First-principles data

rev-vdW-DF2 gives the band of the Si-O stretch of OH bonded to Si and Zr (one mode per cell) at the reacting site after the step Zr-O-H* + Hf(NMe2)4 → Zr-O-Hf(NMe2)3* + HNMe2 (earlier: ZrCl4 binds at O-H and loses Cl as HCl, then H2O replaces the grafted group's Cl with OH, releasing HCl (three times)) on α-cristobalite SiO2(101) slab bearing 4.9 single silanols (≡Si-OH) per square nanometer of surface (computational cell 1.6 nm² in area) (remark: the product may have lower forms) a mean length of the stretching bonds of 1.677 Å.
r2SCAN+rVV10 predicts that the band of the C-N stretch of N bonded to C and Mo (mixed with the Mo-N stretch of N bonded to C and Mo; the 3rd highest in wavenumber of 3 such; 2 modes per cell) at the reacting site after the step Si-H* + Mo(NtBu)2(NMe2)2 → Si-Mo(NtBu)2(NMe2)* + HNMe2 on Si(100)-(2×1) with the dangling bond of each dimer atom saturated by H (computational cell 1.2 nm² in area) (remark: the product may have lower forms) has a mean length of the stretching bonds of 1.446 Å, a Cartesian force constant between the bond's two atoms (along the bond) of 15.0 eV/Å² and a share of the named motion in the band of 20 %.
r2SCAN+rVV10 predicts that the band of the symmetric Si-Cl stretch of Cl bonded to Si (mixed with the motion of the slab's own bonds; skeletal bend at Al bonded to six O; one mode per cell) at the reacting site after the step O-H* + Si(nPr)Cl3 → O-Si(nPr)Cl2* + HCl on (0001)-oriented α-Al2O3 with a hydroxylated surface (15.3 bridging OH sites/nm²) (computational cell 1.4 nm² in area) (remark: the product may have lower forms) has a mean length of the stretching bonds of 2.103 Å and a Cartesian force constant between the bond's two atoms (along the bond) of 10.0 eV/Å².
r2SCAN+rVV10 predicts that the band of the Ta-Cl stretch of Cl bonded to Ta (one mode per cell) at the reacting site after the step O-H* + TaCl5 → O-TaCl4* + HCl on hydroxylated m-HfO2(-111) with 2.3 terminal and 2.3 bridging OH groups per nm² (computational cell 1.3 nm² in area) (remark: the product may have lower forms) has a mean length of the stretching bonds of 2.326 Å and a Cartesian force constant between the bond's two atoms (along the bond) of 11.8 eV/Å².
r2SCAN+rVV10 gives the band of the symmetric N-H stretch of hydrogen-bonded NH2 bonded to Si (one mode per cell) at the reacting site after the step N-H* + HfCl4 → N-HfCl3* + HCl on β-Si3N4(10-10) with 4.5 NH2/nm² and 4.5 NH/nm² (computational cell 1.3 nm² in area) (remark: the product may have lower forms) a mean length of the stretching bonds of 1.015 Å, a Cartesian force constant between the bond's two atoms (along the bond) of 40.2 eV/Å² and a hydrogen-bond length from H to N of 2.19 Å.
r2SCAN+rVV10 gives the band of the C-H stretch of CH bonded to two C and Pt (the lower in wavenumber of 2 such; one mode per cell) at the reacting site after the step Pt(MeCp)Me3 → Pt(MeCp)Me2* + Me* on Ru(0001) with hcp-site O at one-quarter-monolayer coverage in a (2×2) arrangement (computational cell 1.0 nm² in area) (remark: the product may have lower forms) a mean length of the stretching bonds of 1.095 Å and a Cartesian force constant between the bond's two atoms (along the bond) of 29.2 eV/Å².
r2SCAN+rVV10 predicts that the band of the C-C stretch of CH bonded to two C and Ir (mixed with the bend of CH bonded to two C and Ir; the highest in wavenumber of 3 such; one mode per cell) at the reacting site after the step RuCp2 → Ru(C5H5)* + C5H5* on bare Ir(111) (1.0 nm² cell) (remark: the product may have lower forms) has a mean length of the stretching bonds of 1.458 Å, a Cartesian force constant between the bond's two atoms (along the bond) of 23.8 eV/Å² and a share of the named motion in the band of 52 %.
PBEsol gives the band of the symmetric Mo-C stretch of C bonded to three Mo and O (one mode per cell) at the reacting site after the step W(CO)6 → W(CO)5* + CO* on bare Mo(110) surface (computational cell 1.1 nm² in area) (remark: the product may have lower forms) a mean length of the stretching bonds of 2.092 Å.
PBEsol predicts that the band of the C-H stretch of CH3 bonded to N (the higher in wavenumber of 2 such; one mode per cell) at the reacting site after the step Ge-H* + Hf(NEtMe)4 → Ge-NEtMe* + HfH(NEtMe)3 on Ge(100)-(2×1) with the dangling bond of each dimer atom saturated by H (computational cell 1.3 nm² in area) (remark: the product may have lower forms) has a mean length of the stretching bonds of 1.107 Å.
r2SCAN+rVV10 predicts that the band of the symmetric Mo-O stretch of O bonded to Mo and Zr (one mode per cell) at the reacting site after the step O-H* + MoO2Cl2 → O-MoO2Cl* + HCl on hydroxylated monoclinic ZrO2(-111), with 4.5 bridging OH per nm² (1.3 nm² cell) (remark: the product may have lower forms) has a mean length of the stretching bonds of 1.758 Å and a Cartesian force constant between the bond's two atoms (along the bond) of 33.7 eV/Å².